The etch step *RhCl2 + *Cl → RhCl3(g) (the Rh is an adatom, and takes Cl from the terrace) on Rh(111) with 6.0×10¹⁴ Cl/cm² on its terrace (0.99 nm^2 surface supercell) was studied in rev-vdW-DF2//r²SCAN+rVV10 (remark: not checked against measurements; another form of the site takes a further ligand with no barrier; its electronic state is in doubt; r2SCAN+rVV10's magnetism here may be an artefact), where its activation barrier equals 0.20 eV and its reverse barrier (from the adsorbed products) equals 0.27 eV. Within r²SCAN+rVV10, the ligand transfer F* + Hacac → acac* + HF, which hands acac to a top La atom (originally bonded to 9 F) on LaF3(0001) (1.33 nm^2 surface supercell) (remark: this method missed its lab check on barriers; a higher saddle may lie on the way; a lower path may exist; other bonds change too) is found to have an activation barrier (from the adsorbed state) of 1.05 eV, a transition-state energy (relative to the separated reactants) of -0.25 eV and a reverse barrier (from the adsorbed products) of 0.18 eV.